DFT results

crystal, symmetry, system, method, remark, softest optical mode frequency at q = 0 (negative if unstable) [cm^-1]
ZrNbN2, P4/mmm, -1% uniaxial deformation along [110], PET-OMat-S (machine-learned potential), -, -39.82
Mg14InSb, P-6m2, -, MACE-MPA-0 (machine-learned potential), -, 50.44
1T-NbTe2, P-3m1, -, PBE+D3(BJ), -, 112.7
LiMg, P-6m2, (10-10) in-plane biaxial strain of -0.75%, CHGNet 0.3.0 (machine-learned potential), -, 129.0
B1 YSe, -, (001) in-plane biaxial strain of -2.4%, DFT (PBEsol), -, 202.8
galena (PbS), Fm-3m, -1.2% uniaxial deformation along [001], revPBE, doubtful: the differences between the cells may be largely numerical noise or rounding, 62.38
Hf2Ag, I4/mmm, -, DFT (PBEsol), -, 109.3
cubic CdTe, -, (001) in-plane biaxial strain of -1.2%, PET-OMAD-S (machine-learned potential), -, 144.9
Co4GeSi3, R3, at a pressure of 4.5 GPa, DFT (PBE), -, 181.0
AgLi2Sb, Fm-3m, -, MACE-MPA-0 (machine-learned potential), -, 38.05
TlRbPb2I6, P4/mmm, -, DFT (PBEsol), -, -38.53
YLuSi2O7, C2, -, DFT (PBEsol), -, 100.3
B7N6P, I-4m2, -, PET-OMAD-S (machine-learned potential), -, 243.5
Pt5B4, P6_3/mmc, -, PET-OMat-S (machine-learned potential), -, -37.02
θ-TaN, P-6m2, -3% biaxial strain in the (0001) plane, DFT (PBEsol), -, 565.7
BaSrPd4As4, C2/m, -, PET-OMAD-S (machine-learned potential), -, 12.55
ZnHgSeTe, Pmm2, (100) in-plane biaxial strain of +1%, DFT (PBE), -, 33.04
α-Zr, P63/mmc, -2.4% biaxial strain in the (0001) plane, DFT-LDA, -, 34.62
Bi2S3, R-3m, -, PET-MAD-S 1.6+D3(BJ) (machine-learned potential), -, 41.51
ZrTiO4, P-4m2, -, DFT (PBEsol), -, -144.9
CuPt-ordered InGaSb2, R3m, "-2.4% biaxial strain in the (0001) plane, other dimensions held", PET-MAD-S 1.6 (machine-learned potential), -, 36.88
Hg2SeTe, P-4m2, "uniaxial [001] strain of -4.5%, laterally clamped", Stillinger-Weber (force field), -, 57.92
Al2PSb, P-4m2, -, PBE+D3(BJ), -, 91.94
V2Se8I, I422, -, PET-OMat-S (machine-learned potential), -, 28.79